triclinic (C₆H₁₂N₁₀)Cl₂ (#2)
functional: r2SCAN+rVV10
energy separation between the two highest valence bands: 0.59 eV